Calculated properties

Within HSE06, the (110) cubic SnCuAg surface (F$\bar{4}$3m, cubic) (t$_{film}$ = 6.4 Å) is found to have a calculated band-gap energy of 0.00 eV.